DFT results

compound & system & theory & result \\
\hline
aqueous [MoF5(H2O)]²⁻ & octahedral, quartet & ωB97M-V/SMD//B3LYP-D4 with no outer waters & intrinsic atomic orbital charge on Mo 1.55 e; mean intrinsic atomic orbital charge per F ligand -0.74 e; intrinsic atomic orbital charge on the water ligand 0.15 e; intrinsic atomic orbital charge on the most positive H 0.434 e; spin population on Mo 2.76 \\
[MoF(H₂O)₅]²⁺(aq) & six-coordinate octahedral, total spin 3/2 & ωB97M-V/SMD//B3LYP-D4 with no outer waters & intrinsic atomic orbital charge on Mo 1.59 e; intrinsic atomic orbital charge on the F ligand -0.63 e; mean intrinsic atomic orbital charge per water ligand 0.21 e; intrinsic atomic orbital charge on the most positive H 0.450 e; spin population on Mo 2.84 \\
[MoO₂(C₄H₄O₅)(H₂O)₂] in water & distorted octahedral, singlet, ligand bound by 1 alcohol O and 1 carboxyl O, protonated at carboxyl O; ligand, in any protonation state: L-malate & ωB97M-V/SMD//B3LYP-D4 with no outer waters & intrinsic atomic orbital charge on Mo 1.87 e; intrinsic atomic orbital charge on the L-malate ligand -1.00 e; mean intrinsic atomic orbital charge per oxo ligand -0.59 e; mean intrinsic atomic orbital charge per water ligand 0.16 e; intrinsic atomic orbital charge on the most positive H 0.458 e \\
[MoF₃(OH)(H₂O)₂] in water & distorted octahedral, triplet & ωB97M-V/SMD//B3LYP-D4 with no outer waters & intrinsic atomic orbital charge on Mo 1.83 e; mean intrinsic atomic orbital charge per F ligand -0.60 e; mean intrinsic atomic orbital charge per water ligand 0.17 e; intrinsic atomic orbital charge on the hydroxide ligand -0.36 e; intrinsic atomic orbital charge on the most positive H 0.446 e; spin population on Mo 1.82 \\
[MoO₃(C₆H₅O)(OH)]²⁻(aq) & trigonal bipyramidal, singlet, ligand bound by 1 phenolic O; ligand, in any protonation state: phenolate & ωB97M-V/SMD//B3LYP-D4 with no outer waters & intrinsic atomic orbital charge on Mo 1.85 e; intrinsic atomic orbital charge on the phenolate ligand -0.70 e; mean intrinsic atomic orbital charge per oxo ligand -0.86 e; intrinsic atomic orbital charge on the hydroxide ligand -0.58 e; intrinsic atomic orbital charge on the most positive H 0.378 e \\
[MoF(OH)₃(H₂O)₂] in water & distorted octahedral, triplet & ωB97M-V/SMD//B3LYP-D4 with no outer waters & intrinsic atomic orbital charge on Mo 1.74 e; intrinsic atomic orbital charge on the F ligand -0.65 e; mean intrinsic atomic orbital charge per hydroxide ligand -0.47 e; mean intrinsic atomic orbital charge per water ligand 0.16 e; intrinsic atomic orbital charge on the most positive H 0.442 e; spin population on Mo 1.87 \\
[MoO₂(C₂H₃O₂)(C₂H₄O₂)(OH)(H₂O)] in water & distorted octahedral, singlet, ligand bound by 2 carboxyl O, protonated at carboxyl O; ligand, in any protonation state: acetate & ωB97M-V/SMD//B3LYP-D4 with no outer waters & intrinsic atomic orbital charge on Mo 1.88 e; intrinsic atomic orbital charge on the C2H4O2 ligand 0.04 e; intrinsic atomic orbital charge on the C2H3O2 ligand -0.57 e; intrinsic atomic orbital charge on the hydroxide ligand -0.37 e; mean intrinsic atomic orbital charge per oxo ligand -0.56 e; intrinsic atomic orbital charge on the water ligand 0.14 e \\
aqueous [MoCl3(OH)(H2O)2]⁻ & octahedral, quartet & ωB97M-V/SMD//B3LYP-D4 with no outer waters & intrinsic atomic orbital charge on Mo 1.21 e; mean intrinsic atomic orbital charge per Cl ligand -0.64 e; mean intrinsic atomic orbital charge per water ligand 0.15 e; intrinsic atomic orbital charge on the hydroxide ligand -0.59 e; intrinsic atomic orbital charge on the most positive H 0.433 e; spin population on Mo 2.81 \\